Simulation summary

ωB97M-V/C-PCM//B3LYP-D4 predicts that SiH(GeH3)F-H + OH⁻ (aqueous Si-H cleavage, SiGe cluster model) (explicit solvation by 3 further H2O, 1 mol dm⁻³ etchant, by an associative mechanism) (remark: this method missed its lab check; no saddle was found, so a constrained structure stands in for it) has a Gibbs energy of the second transition state relative to the separated reactants (Si-H breaks, 25 °C) of 19.0 kJ/mol.

ωB97M-V/C-PCM//B3LYP-D4 gives the silicon nitride wet-etch step in which water, aided by H3PO4, cleaves the Si-N bond of the model cluster Si(OH)3-NHSiF3 in aqueous solution (explicit solvation by 3 further H2O, 1 mol dm⁻³ etchant, by an associative mechanism) (remark: this method missed its lab check; in ωB97M-V/SMD it lies below a neighboring minimum, so is no barrier from that side) a Gibbs energy of the second transition state relative to the separated reactants (H transfer, 25 °C) of 54.0 kJ/mol and a Gibbs energy of the third transition state relative to the separated reactants (Si-N breaks, 25 °C) of 41.9 kJ/mol.

LC-ωPBE-D3(BJ)/SMD//B3LYP-D4 predicts that Si–N bond cleavage in Si(CH3)(OH)2-NHSiH3 (a cluster model of SiCN) by H2F3⁻ in aqueous solution (explicit solvation by 3 further H2O, 1 mol dm⁻³ etchant, by an associative mechanism) (remark: this method missed its lab check; in ωB97M-V/SMD it lies below a neighboring minimum, so is no barrier from that side) has a Gibbs energy of the second transition state relative to the separated reactants (Si-N breaks, 25 °C) of 9.8 kJ/mol.

PBE0-D3(BJ)/SMD//B3LYP-D4 predicts that H3PO4-assisted water cleavage of the B–N bond, BN cluster model B(NH2)(OH)-NHB(NH2)2, aqueous (explicit solvation by 3 further H2O, 1 mol dm⁻³ etchant, by an associative mechanism) (remark: this method missed its lab check; in ωB97M-V/SMD it lies below a neighboring minimum, so is no barrier from that side) has a Gibbs energy of the second transition state relative to the separated reactants (H transfer, 25 °C) of -15.2 kJ/mol.

LC-ωPBE-D3(BJ)/SMD//B3LYP-D4 predicts that the aqueous cleavage of the Si-O bond of Si(OSiH3)2(OH)-OH (a cluster model of SiO2) by HF (3 further explicit waters, etchant at 1 mol/L, associative path) (remark: this method missed its lab check) has a Gibbs energy of the second transition state relative to the separated reactants (3 H transfers, 25 °C) of 51.1 kJ/mol and a Gibbs energy of the third intermediate relative to the separated reactants (adduct, 25 °C) of 26.5 kJ/mol.

r2SCAN-D4/SMD//B3LYP-D4 predicts that the aqueous cleavage of the W-O bond of WO2(OH)-OWO2OH (a cluster model of WO3) by H3PO4 (6 further explicit waters, etchant at 1 mol/L, a path on which the metal first binds the new group) (remark: this method missed its lab check; the vibrations don't confirm a saddle; includes the metal's uptake of water; the metal may hold too few waters; forms with a further bridge, which can be much lower, were left out) has a Gibbs energy of the second transition state relative to the separated reactants (W-O breaks, 25 °C) of -21.7 kJ/mol.

r2SCAN-D4/SMD//B3LYP-D4 predicts that the aqueous cleavage of the Hf-O bond of Hf(OH)F2-OHf(OH)3 (a cluster model of HfO2) by H2O2 (keeping its O-O bond) (3 further explicit waters, etchant at 1 mol/L, a path on which the metal first binds the new group) (remark: this method missed its lab check; in ωB97M-V/SMD it lies below a neighboring minimum, so is no barrier from that side; includes the metal's uptake of water; the metal may hold too few waters; forms with a further bridge, which can be much lower, were left out) has a Gibbs energy of the second transition state relative to the separated reactants (H transfer, 25 °C) of -114.9 kJ/mol.

r2SCAN-D4/SMD//B3LYP-D4 gives Si–O bond scission in aqueous SiF3-OSiF3, a molecular model of SiO2, by H2O with the aid of H3PO4 (explicit solvation by 3 further H2O, 1 mol dm⁻³ etchant, by an associative mechanism) (remark: this method missed its lab check; in ωB97M-V/SMD it lies below a neighboring minimum, so is no barrier from that side) a Gibbs energy of the second transition state relative to the separated reactants (2 H transfers, 25 °C) of -11.4 kJ/mol.

PBE0-D3(BJ)/SMD//B3LYP-D4 predicts that the aqueous cleavage of the Si-O bond of SiF3-OAl(OH)3⁻ (a cluster model of a silicate of Al) by H3PO4 (3 further explicit waters, etchant at 1 mol/L, associative path) (remark: this method missed its lab check; in ωB97M-V/SMD it lies below a neighboring minimum, so is no barrier from that side; includes the metal's uptake of water; the metal may hold too few waters; forms with a further bridge, which can be much lower, were left out) has a Gibbs energy of the second transition state relative to the separated reactants (H transfer, 25 °C) of 0.8 kJ/mol.

r2SCAN-D4/SMD//B3LYP-D4 gives the combined attack of HF and H3O⁺ on a Si(OH)3-OSi(OH)2F cluster representing SiO2 with Si–O bond rupture in aqueous medium (associative reaction path, 1 M etchant as a preformed complex, 3 added explicit waters) (remark: this method missed its lab check; in ωB97M-V/SMD it lies below a neighboring minimum, so is no barrier from that side) a Gibbs energy of the second transition state relative to the separated reactants (H transfer, 25 °C) of 38.3 kJ/mol and a Gibbs energy of the third transition state relative to the separated reactants (Si-O breaks and H transfer, 25 °C) of 40.2 kJ/mol.

PBE0-D3(BJ)/SMD//B3LYP-D4 gives the NH3-assisted hydrolysis of the Si-O bond of Si(OH)3-OH in aqueous solution (explicit solvation by 3 further H2O, 1 mol dm⁻³ etchant, by an associative mechanism) (remark: this method missed its lab check; in ωB97M-V/SMD it lies below a neighboring minimum, so is no barrier from that side) a Gibbs energy of the second transition state relative to the separated reactants (H transfer, 25 °C) of 47.7 kJ/mol and a Gibbs energy of the third transition state relative to the separated reactants (H transfer, 25 °C) of 47.6 kJ/mol.

LC-ωPBE-D3(BJ)/SMD//B3LYP-D4 gives neutral Si–O bond hydrolysis in Si(OH)2F–OSiH3 (SiO2 cluster model) in water (neat H₂O, associative path, 6 added explicit H₂O) (remark: this method missed its lab check; in ωB97M-V/SMD it lies below a neighboring minimum, so is no barrier from that side) a Gibbs energy of the second transition state relative to the separated reactants (H transfer, 25 °C) of 35.4 kJ/mol, a Gibbs energy of the third transition state relative to the separated reactants (H transfer, 25 °C) of 43.3 kJ/mol and a Gibbs energy of the fourth transition state relative to the separated reactants (Si-O breaks, 25 °C) of 48.3 kJ/mol.

ωB97M-V/SMD//B3LYP-D4 predicts that Y-O bond scission by aqueous HF2⁻ in Y(OH)2(H2O)-OSi(OH)3 (a model cluster for Y silicate) (1 M etchant, 3 more waters treated explicitly, bond from the metal to the incoming group forms first) (remark: this method missed its lab check; includes the metal's uptake of water; the metal may hold too few waters; forms with a further bridge, which can be much lower, were left out) has a Gibbs energy of the second transition state relative to the separated reactants (Y-F forms, 25 °C) of -82.2 kJ/mol and a Gibbs energy of the third transition state relative to the separated reactants (Y-O breaks, 25 °C) of -78.3 kJ/mol.

PBE0-D3(BJ)/SMD//B3LYP-D4 gives the oxidation of the Si-Ge bond in the SiGe cluster model Si(OH)3-Ge(GeH3)3 by aqueous peracetic acid (multistep oxidation in 1 M etchant with 3 extra explicit solvent waters) (remark: this method missed its lab check; in ωB97M-V/SMD it lies below a neighboring minimum, so is no barrier from that side) a Gibbs energy of the second transition state relative to the separated reactants (H transfer, 25 °C) of 52.5 kJ/mol.

ωB97M-V/SMD//B3LYP-D4 predicts that the aqueous cleavage of the Si-Ge bond of Si(OH)2-Ge on an edge of a ten-atom cage cut from silicon and capped with H, as on a (100) face, with Si elsewhere (a cluster model of SiGe) by HF (explicit solvation by 3 further H2O, 1 mol dm⁻³ etchant, by an associative mechanism) (remark: this method missed its lab check; in ωB97M-V/SMD it lies below a neighboring minimum, so is no barrier from that side) has a Gibbs energy of the second transition state relative to the separated reactants (Si-Ge breaks, 25 °C) of 35.6 kJ/mol.

ωB97M-V/C-PCM//B3LYP-D4 gives the aqueous oxidation of the Si-Si bond of Si(OH)3-SiH2CH3 (a cluster model of carbon-doped silicon) by peracetic acid (multistep oxidation in 1 M etchant with 3 extra explicit solvent waters) (remark: this method missed its lab check; in ωB97M-V/SMD it lies below a neighboring minimum, so is no barrier from that side) a Gibbs energy of the second transition state relative to the separated reactants (H transfer, 25 °C) of 65.4 kJ/mol.

DLPNO-CCSD(T)/CBS//B3LYP-D4 plus ωB97M-V/SMD solvation gives the aqueous oxidation of the Ge-Si bond of GeH2F-SiH3 (a cluster model of SiGe) by HO2⁻ (3 further explicit waters, etchant at 1 mol/L, multistep oxidation) (remark: this method missed its lab check; the vibrations don't confirm a saddle) a Gibbs energy of the second transition state relative to the separated reactants (Si-O forms and Ge-O breaks, 25 °C) of 25.0 kJ/mol.

LC-ωPBE-D3(BJ)/SMD//B3LYP-D4 predicts that Si–O scission by H2F3⁻(aq) in the Si(OH)3-OGe(OH)3 cluster representing the oxide of SiGe (explicit solvation by 3 further H2O, 1 mol dm⁻³ etchant, by an associative mechanism) (remark: this method missed its lab check; in ωB97M-V/SMD it lies below a neighboring minimum, so is no barrier from that side) has a Gibbs energy of the second transition state relative to the separated reactants (H transfer, 25 °C) of 23.0 kJ/mol and a Gibbs energy of the third transition state relative to the separated reactants (Si-O breaks and H transfer, 25 °C) of 27.2 kJ/mol.

r2SCAN-D4/SMD//B3LYP-D4 gives the aqueous cleavage of the Si-O bond of Si(OH)2-O in the ring Si(OH)2O(SiH2O) (a cluster model of strained SiO2) by two HF (associative reaction path, 1 M etchant as a preformed complex, 3 added explicit waters) (remark: this method missed its lab check; in ωB97M-V/SMD it lies below a neighboring minimum, so is no barrier from that side) a Gibbs energy of the second transition state relative to the separated reactants (Si-O breaks and 3 H transfers, 25 °C) of -23.6 kJ/mol.

ωB97M-V/SMD//B3LYP-D4 predicts that Si–O bond cleavage in Si(OH)2F-OSi(OH)3 (a cluster model of SiO2) by HF2⁻ in aqueous solution (explicit solvation by 4 further H2O, 1 mol dm⁻³ etchant, by an associative mechanism) (remark: this method missed its lab check; the vibrations don't confirm a saddle) has a Gibbs energy of the second transition state relative to the separated reactants (Si-O breaks and H transfer, 25 °C) of 29.9 kJ/mol.

PBE0-D3(BJ)/SMD//B3LYP-D4 gives the wet-etch step in which H3PO4 in water breaks the Hf-O bond of the HfO2 cluster model Hf(OH)3-OHf(OH)3 (1 M etchant, 2 more waters treated explicitly, bond from the metal to the incoming group forms first) (remark: this method missed its lab check; in ωB97M-V/SMD it lies below a neighboring minimum, so is no barrier from that side; includes the metal's uptake of water; the metal may hold too few waters; forms with a further bridge, which can be much lower, were left out) a Gibbs energy of the second transition state relative to the separated reactants (H transfer, 25 °C) of -70.9 kJ/mol and a Gibbs energy of the fourth transition state relative to the separated reactants (Hf-O forms, 25 °C) of -116.5 kJ/mol.

ωB97M-V/C-PCM//B3LYP-D4 gives the aqueous cleavage of the Si-O bond of Si(GeH3)3-OH (a cluster model of SiGe) by water (3 further explicit waters, in pure water, associative path) (remark: this method missed its lab check; in ωB97M-V/SMD it lies below a neighboring minimum, so is no barrier from that side) a Gibbs energy of the second transition state relative to the separated reactants (Si-O breaks and H transfer, 25 °C) of 84.0 kJ/mol.